Calculated properties

DFT (r2SCAN) gives Zr4ZnGa3 (Pmm2) a bulk modulus of 120 GPa. r2SCAN+rVV10 predicts that La4YTe7 (C2/m) has a bulk modulus of 49 GPa. DFT (r2SCAN) predicts that B1 ZrN has a bulk modulus of 264 GPa. As measured, it has a bulk modulus of 248 GPa. DFT (r2SCAN) predicts that YCoSi₂ (yttrium cobalt silicide) (Cmcm) has a bulk modulus of 133 GPa.